Computed values

formula; space group; functional; atomic volume [Å³ per atom]
rhombohedral Bi2 In1 Sb1 Te6; No. 160; PBE+D3(BJ); 32.2